{"compound": "thermal ALD of CuAl on Al/Cu-terminated η2-CuAl(001) (axes b < c < a) from [Cu(iPr-amd)]2, then Al(C2H5)3", "system": "doses: 10 Pa for 2 s then 100 Pa for 10 s, with 5 s purges, iPr-amd: N,N'-diisopropylacetamidinate", "method": "a mean-field microkinetic model on rev-vdW-DF2 (worse than guessing on published processes)", "remark": "this model missed its lab check; growth from the precursor alone may be false; the precursor already loosens a ligand as it lands; the model has no sink for the precursor's carbon, so any that stays limits growth; no growth of CuAl, with solid C favoured; that may be false, as this functional puts deposition too far uphill; the co-reactant alone keeps depositing its own metal; not yet steady", "net Al growth per cycle (300 °C) [atoms/nm²]": 0.16, "net Cu growth per cycle (300 °C) [atoms/nm²]": 0.068}
{"compound": "RuCp2 adsorbed on β-Si3N4(10-10) with 4.5 NH2 and 4.5 NH per nm²", "system": "undissociated, 0.76 molecules/nm²", "method": "r2SCAN+rVV10", "remark": "not checked against measurements", "adsorption energy (negative if bound) [eV]": -0.86}